Q: What does N12 give for HfInZr₆ (Cmmm, #65) (P4/mmm ordering)?
A: The calculated Eg is 0.0 eV.

Q: What does LDA give for monoclinic scandium oxyfluoride (biaxial ε∥ = +2%, (001) plane)?
A: The calculated Eg is 4.2 eV.

Q: What does HSE06 give for β-SnSe (Cmcm) (-3% biaxial strain in the (001) plane)?
A: The calculated Eg is 0.4 eV.
Experiment gives unstrained SnSe (Pnma) a band gap of 0.9 eV (indirect).

Q: What does PBEsol give for ordered Sc₀.₅Ga₂.₅BN₄ (P3m1, #156)?
A: The calculated Eg is 1.9 eV.

Q: What does LAK give for Ti8C2N3 (C2/m) (at 3 GPa)?
A: The calculated Eg is 0.0 eV.

Task: estimate the HSE12 result for scandium dioxide (C2/m, #12).
Answer: calculated Eg 5.8 eV

Q: What does SCAN0 give for AgAlGeS₄ (I4̄, #82) (under uniaxial strain of +1% in the [001] direction)?
A: The calculated Eg is 4.1 eV.

Q: What does SOGGA give for BiS₃Sc₄ (I4/mmm, #139)?
A: The calculated Eg is 0.0 eV.

Q: What does HSE06 give for C₂PbSc₄Zn (P6̄m2, #187)?
A: The calculated Eg is 0.0 eV.

Q: What does SCAN+rVV10 give for BiNbO₆Sr₂ (C2/m, #12)?
A: The calculated Eg is 2.2 eV.

Task: estimate the LDA result for ordered WVS₀.₅Te₃.₅ (P3m1, #156) (biaxial ε∥ = +2%, (0001) plane).
Answer: calculated Eg 0.0 eV

Q: What does N12 give for ordered BaTa₀.₅Nb₀.₅O₃ (P4/mmm, #123)?
A: The calculated Eg is 0.0 eV.

Q: What does rVV10 give for MoNbS₄ (Pmma, #51)?
A: The calculated Eg is 0.0 eV.

Q: What does LDA (VWN) give for InMn₂Rh₃ (P4/mmm, #123) (under uniaxial strain of +1.6% in the [001] direction)?
A: The calculated Eg is 0.0 eV.

Q: What does HSEsol give for BiLa₂ScSe₆ (Fm3̄m, #225) (at a pressure of 1 GPa)?
A: The calculated Eg is 1.3 eV.

Task: estimate the HSE06 result for NbSe₅Ta (Pm, #6).
Answer: calculated Eg 0.0 eV